DFT results

* amorphous In-Ga-Zn-O (In:Ga:Zn = 4:2:3), O atom (bonded to 3 In; 3.05 Å from the defect) at an O vacancy holding one H (charge +1; as H on metal; the missing O was bonded to 2 In and 1 Zn; nearest metals In at 2.0 Å, Zn at 2.1 Å, In at 2.1 Å, Ga at 3.5 Å and In at 3.5 Å): DFT-r2SCAN (remark: such values missed their lab check; a learned potential made the glass) nuclear quadrupole coupling constant C_Q of ¹⁷O 3.07 MHz, quadrupolar asymmetry parameter η$_Q$ 0.74
* hexagonal YMgTl intermetallic (P-62m), r2SCAN structure: r2SCAN + SOC ρλ along the a axis at constant λ 199 ×10⁻¹⁶ Ω m², resistivity–mean free path product for transport along c, constant-λ approximation 86.5 ×10⁻¹⁶ Ω m², resistivity scaling figure of merit ρλ (constant-λ approximation, from orientation-averaged σ) 139 ×10⁻¹⁶ Ω m²
* low-density amorphous InGaZnO$_4$ (4.75 g/cm³), O atom (bonded to 1 In, 1 Ga and 2 Zn; 3.39 Å from the defect) at an O vacancy holding two H (charge 0; as two H on metals; the missing O was bonded to 1 Ga and 2 Zn; nearest metals Ga at 1.8 Å, Zn at 2.0 Å, Zn at 2.8 Å, In at 2.9 Å and Ga at 3.7 Å): DFT-r2SCAN (remark: such values missed their lab check; a learned potential made the glass) nuclear quadrupole coupling constant C_Q of ¹⁷O 2.92 MHz, quadrupolar asymmetry parameter η$_Q$ 0.41
* SiO2 on Si0.5Ge0.5(001) strained to Si, O atom (bonded to 2 Si at 1.63 to 1.66 Å with an angle of 130°; 3.4 Å from the defect's centre; 0.8 Å into the amorphous SiO2 from the interface) at a Si dangling bond (backed by two Si and one Ge) (charge 0; spin moment 1 μB; 0.8 Å into the Si0.5Ge0.5 from the interface) in a stack: PBEsol ΔSCF on HSE06 geometries (remark: atoms' shifts narrowly missed their lab check; one small model of the interface; the alloy is an ordered stand-in; the mean of any spin-split line) oxygen 1s binding energy minus its average over the interior of the amorphous SiO$_2$ lacking the defect -1.19 eV
* electron-attachment-induced fragmentation of vapor-phase SnFBr into SnF⁻ and neutral Br: ωB97M-V//ωB97X-D3(BJ) (remark: not checked against measurements) E$_{th}$ (thermochemical, 0 K) 2.33 eV
* bare W(110), MoCl5 adsorbed on a full inhibitor layer of butanoic acid (bound by nPrCOOH → C4H7O* + O* + ½ H2; 4.0 per nm²), 1.48 nm² cell: transition-state theory on optB88-vdW//r2SCAN+rVV10 (remark: not checked against measurements; with estimated vibrations) Arrhenius activation energy of molecular desorption at 400 °C 1.29 eV, log10 of the rate constant for non-dissociative desorption in s⁻¹ at 250 °C 6.3, log10 of the rate constant for non-dissociative desorption in s⁻¹ at 400 °C 9.1, log10 of the rate constant for non-dissociative desorption in s⁻¹ at 550 °C 10.8
* Al(C$_2$H$_5$)F$_2$* → AlF$_2$* + C$_2$H$_5$* on Al-terminated γ-TiAl(110): rev-vdW-DF2 (remark: this method missed its lab check; no saddle was found on the path) maximum energy along the proposed reaction path, relative to the adsorbed reactant 0.56 eV, maximum energy along the proposed reaction path, relative to the gas-phase reactant -1.41 eV
* gas-phase reaction AlH3(PMe3) → AlH3 + PMe3: a collision-limit estimate on r2SCAN-D4//PBE0-D3(BJ) (remark: not checked against measurements) upper limit of log10 k∞ (k∞ in s⁻¹) at 200 °C 3.6, upper limit of log10 k∞ (k∞ in s⁻¹) at 300 °C 5.9, upper limit of log10 k∞ (k∞ in s⁻¹) at 400 °C 7.5
* gaseous Ga(HCOO)(CH3)2: ωB97X-D3(BJ) electric dipole moment 0.29 D
* the reaction CH3C* → CH3* + C* on Ir(111): harmonic transition-state theory on r2SCAN+rVV10//rev-vdW-DF2 (remark: the same calculation in rev-vdW-DF2 missed its lab check on barriers) log10 of the forward rate coefficient in s⁻¹ at 200 °C -4.9, log10 of the forward rate coefficient in s⁻¹ at 300 °C -1.7, log10 of the forward rate coefficient in s⁻¹ at 400 °C 0.6, log10(k$_{rev}$/s⁻¹) at 300 °C, per site at unit coverages 4.8
* ligand-exchange pathway from RhCl(CO)$_2$ + BH$_3$ to RhH(CO)$_2$ + BH$_2$Cl in the gas phase: transition-state theory with Eckart tunneling on r2SCAN-D4//ωB97X-D3(BJ) (remark: not checked against measurements; in ωB97M-V at 300 °C it's limited by collisions, so only an upper bound; overstated, as the saddle lies below the reactants; the pair may be trapped as a complex) log10 of the high-pressure-limit rate constant (cm³ molecule⁻¹ s⁻¹) at 100 °C -9.2, log10 of the high-pressure-limit rate constant (cm³ molecule⁻¹ s⁻¹) at 200 °C -9.2, log10 of the high-pressure-limit rate constant (cm³ molecule⁻¹ s⁻¹) at 300 °C -9.1, log10 of the high-pressure-limit rate constant (cm³ molecule⁻¹ s⁻¹) at 400 °C -9.1
* aqueous-phase oxidation of GeH(GeH$_3$)$_2$-SiH$_3$ (a model cluster for SiGe) with H$_2$O$_2$ at the Ge-Si bond, 3 further explicit waters, etchant at 1 mol/L, multistep oxidation: ωB97M-V/C-PCM//B3LYP-D4 (remark: this method missed its lab check) ΔG of the reactant complex vs. separated reactants (25 °C) 49.5 kJ/mol, Gibbs activation energy ΔG‡ of TS1 measured from the separate reactants (2 H transfers with formation of the Si-O bond, 25 °C) 120.1 kJ/mol, Gibbs free energy of the intermediate (bond intact) relative to the separated reactants at 25 °C 110.9 kJ/mol, Gibbs energy of the second transition state relative to the separated reactants (Ge-O forms, Ge-Si breaks, O-O breaks and 2 H transfers, 25 °C) 141.4 kJ/mol, product-complex free energy at 25 °C, referenced to the free reactants -374.8 kJ/mol
* electron-impact fragmentation of GeHI$_2$ gas into the cation GeHI⁺ and the atomic anion I⁻: CCSD(T)//ωB97X-D3(BJ) (remark: not checked against measurements) E$_{th}$ (thermochemical, 0 K) 7.34 eV
* α-cristobalite SiO2(101) with 4.9 single silanols per nm², reaction O-InMe2* + NH2 → O-InMe(CH2)* + NH3 (hydrogen abstraction by a radical; following O-H* + InMe3 → O-InMe2* + CH4; the grafted In is bonded to one O and one OH of the surface), 1.63 nm² cell: transition-state theory on rev-vdW-DF2//r2SCAN+rVV10 (remark: not checked against measurements; depends by tenths of an eV on whether the radical is hydrogen-bonded; depends on whether the radical takes a hydrogen bond) log10 of the number of barrier crossings per second per free site from the gas at 1 Torr and 100 °C 3.1, log10 of the number of barrier crossings per second per free site from the gas at 1 Torr and 200 °C 3.1, log10 of the number of barrier crossings per second per free site from the gas at 1 Torr and 300 °C 3.2, log10 of the number of barrier crossings per second per free site from the gas at 1 Torr and 400 °C 3.2, decadic logarithm of the unimolecular rate constant (s⁻¹) for reaction of the adsorbed complex at 100 °C 10.1, decadic logarithm of the unimolecular rate constant (s⁻¹) for reaction of the adsorbed complex at 200 °C 10.5
* a-HfO$_2$ (6.7 OH/nm²), reaction O-H* + HfCl4 → O-HfCl3* + HCl at a full inhibitor layer of butylphosphonic acid (bound by BuPO3H2 + OH* → PC4H10O3* + H2O; 3.3 per nm²), 1.19 nm² cell, gas at 10 Pa: transition-state theory on rev-vdW-DF2//r2SCAN+rVV10 (remark: not checked against measurements; one patch of a glass that a learned potential made; the top may be a constrained point on the way into the layer; with estimated vibrations) log10(net TOF / s⁻¹) at 150 °C, without competing reactions -0.1, log10(net TOF / s⁻¹) at 250 °C, without competing reactions -0.3, log10(net TOF / s⁻¹) at 350 °C, without competing reactions -0.5
* wurtzite-phase AlN(0001) layer between two palladium (110) contacts held at the same potential, 8 cation planes thick, fcc Pd strained to fit the film, abrupt single-domain model, at the interface that the polarization points toward: r2SCAN+rVV10 (remark: not checked against measurements) d(outermost film cations–first electrode plane) 1.99 Å, interface-plane rumpling on the electrode side 0.11 Å, net Bader charge on the half of the electrode adjacent to the interface -6.14 e/nm², average atoms-in-molecules (AIM) charge q(N) of the film's outermost nitrogen -2.34 e, maximum height of the film's N atoms above its outermost cation plane -0.59 Å